Computed values

NbOsSb [F-43m] / revTPSS (remark: doubtful: the gap is so narrow that the bands may be inverted) / average electron effective mass: 0.29 m₀
ScSbSe3 [P2_1/m] / LDA / average electron effective mass: 0.75 m₀
Al5P4As [Imm2] / optB88-vdW (remark: doubtful) / average electron effective mass: 0.33 m₀
Rb3ClBr2 [P-3m1] / PBEsol / average electron effective mass: 0.38 m₀
In3P2As [P-4m2] / PBEsol (remark: doubtful: the gap is so narrow that the bands may be inverted) / average electron effective mass: 0.02 m₀
Sr3PbO4 [Amm2] / r²SCAN+rVV10 / average electron effective mass: 0.89 m₀
MgGa2SiSb4 [I-42m] / MGGAC (remark: doubtful) / average electron effective mass: 0.16 m₀
Hg2SiSe4 [I-4] / LMBJ / average electron effective mass: 0.20 m₀
Ca4SiGeO8 [F222] / r2SCAN / average electron effective mass: 0.45 m₀
Pb3SnS2Se2 [Cmmm] / HSE06 (remark: doubtful: the gap is so narrow that the bands may be inverted) / average electron effective mass: 0.15 m₀
BaSrTe2 [R3m] / TASK / average electron effective mass: 0.49 m₀
MgCd2HgS4 [P3m1] / HISS+SOC / average electron effective mass: 0.19 m₀
CsCuCl2 [P4/nmm] / LAK / average electron effective mass: 0.34 m₀
Mg3Cd2HgTe6 [P3m1] / PBEsol / average electron effective mass: 0.08 m₀
Cs2Ag2TiSe4 [C222] / rMS-RPBEl / average electron effective mass: 0.97 m₀
MgIn2ZnF6 [Fm-3m] / HISS+SOC / average electron effective mass: 0.42 m₀
Sn2TeSe6 [P-31m] / HSE06+D3(BJ) / average electron effective mass: 0.34 m₀
Cd2MgSeTe2 [Imm2] / r²SCAN-L / average electron effective mass: 0.13 m₀
Be3Zn3TeSe5 [Cm] / HSE06 (remark: doubtful) / average electron effective mass: 0.35 m₀
KrH2 [P42/mnm] / BEEF-vdW / average electron effective mass: 0.82 m₀
Sc2ZnGeO6 [R-3] / MS1 / average electron effective mass: 0.53 m₀
Pb4SSe3 [R3m] / r2SCAN / average electron effective mass: 0.39 m₀
CuAlSnS4 [I-4] / r2SCAN / average electron effective mass: 0.31 m₀
KYSeS [C2/m] / r²SCAN+D3(BJ) (remark: doubtful) / average electron effective mass: 0.70 m₀